{"formula": "tetragonal CrCuAgF6", "sg": "P42nm", "xc": "PBE+U", "formation energy [eV/atom]": -2.19}
{"formula": "monoclinic W2Ta2S5Se3", "sg": "Cm", "case": "+1.5% biaxial strain in the (100) plane", "xc": "RPBE", "density of states within about 0.4 eV of the Fermi energy [states/eV per atom]": 0.396}
{"formula": "C", "case": "two-dimensional crystal, -1.6% biaxial strain in its plane", "xc": "PBEsol", "remark": "without LO-TO splitting", "top zone-centre optical mode [cm^-1]": 1686}
{"formula": "GaSc3N4", "sg": "P-43m", "xc": "PET-OMat-S (machine-learned potential)", "remark": "without LO-TO splitting", "top zone-centre optical mode [cm^-1]": 616}
{"formula": "rhombohedral InCuTe2", "sg": "R3m", "xc": "optB88-vdW", "density of states within about 0.2 eV of the Fermi energy [states/eV per atom]": 0.161, "average band velocity magnitude at E_F [10⁵ m/s]": 3.780}
{"formula": "tetragonal PtPd", "sg": "P4/mmm", "case": "on the lattice of PdNi", "xc": "PET-OMat-S (machine-learned potential)", "G_VRH [GPa]": 111.5, "Young's modulus (Voigt–Reuss–Hill average) [GPa]": 308.8, "second-order elastic constant C11 [GPa]": 570.4, "second-order elastic constant C12 [GPa]": 334.5, "second-order elastic constant C13 [GPa]": 420.7, "second-order elastic constant C33 [GPa]": 529.5}
{"formula": "orthorhombic Al2YN3", "sg": "Cmc21", "case": "+2% uniaxial strain along [010]", "xc": "PBEsol", "theoretical energy gap [eV]": 2.25}
{"formula": "CaGe2", "sg": "Cmmm", "xc": "LDA", "density of states within about 0.2 eV of the Fermi energy [states/eV per atom]": 0.371, "average band velocity magnitude at E_F [10⁵ m/s]": 7.612}
{"formula": "hcp Ni", "sg": "P63/mmc", "case": "spins alternating (11-20) planes", "xc": "PBE", "remark": "doubtful: the average over energy may be far from the value at the Fermi level itself, and can even change the other way", "density of states within about 0.4 eV of the Fermi energy [states/eV per atom]": 2.253}
{"formula": "GeSb2Se4", "case": "sheet, +1% uniaxial strain in its plane, at right angles to a shortest lattice vector", "xc": "r2SCAN", "remark": "doubtful", "ionization potential [eV]": 4.96}
{"formula": "monoclinic SnPSe3", "sg": "P21/c", "case": "-3% uniaxial strain along [100], other dimensions held", "observed": "unstrained SnPSe3 (P21/c): band gap = 1.73 eV (single crystal)", "xc": "LDA", "theoretical direct band gap [eV]": 1.149}
{"formula": "cubic Ca2OsCuO6", "sg": "Fm-3m", "xc": "rVV10", "net magnetic moment μ [μ_B/atom]": 0.27}